| compound | space group | system | functional | remark | result | expt. |
|---|---|---|---|---|---|---|
| NpO2F2 | R-3m | 2D sheet, 2L | HSE12s | - | calculated band gap 4.81 eV | - |
| Ba4GeP | P4/mmm | Cl_P, 1 out of 4 | DFT (r2SCAN) | - | density of states within about 0.4 eV of the Fermi level 0.596 states/eV per atom | - |
| SnPo | F-43m | - | DFT-PBEsol | - | volume 46.5 Å³/atom | - |
| ThP2S6 | P42/m | neutral S vacancy (2-fold site), 36-atom cell, from the pure elements | r²SCAN+D3(BJ)-ATM | - | defect formation energy 1.44 eV | - |
| In2TeSe | R-3m | S substituting for Se, 1 in 7 | DFT-PBEsol | - | density of states within about 0.4 eV of the Fermi level 0.466 states/eV per atom | - |
| SiSe2 | P21/c | - | vdW-DF3-opt2 | - | energy of formation -0.43 eV/atom | SiSe2 (phase not stated): formation enthalpy = -177.6 kJ/mol (single crystal, 298.15 K, fluorine combustion calorimetry) |
| AuMgCa2(110) surface | P4/mmm | d_slab = 10.2 Å | SG4 | doubtful: it includes the strain energy of another functional's geometry | surface energy 0.67 J/m2 | - |
| LN-type TiZnO3 | - | Ni_Ti, 1 out of 8 | DFT-PBEsol | - | substitution energy 7.92 eV | - |
| Ca2Pd2SnGe3 | Cm | - | PET-MAD-S 1.6 (machine-learned potential) | - | volume 19.9 Å³/atom | - |
| RuFeBa3O8 | R3m | - | hybrid DFT (HSE06) | - | net moment 0.46 μB/atom | - |
| ordered PdNiGe0.5Si0.5 | P4mm | Au_Ni, 1 out of 8 | r²SCAN+rVV10 | - | substitution energy 1.83 eV | - |
| ordered Hf0.5Ti0.5Ge2 | C2/m | - | DFT-PBEsol | without LO-TO splitting | top optical phonon 239 cm-1 | - |